1. rhombohedral ZnHgSeTe in No. 160: Stillinger-Weber (force field) volume 28 Å³ per atom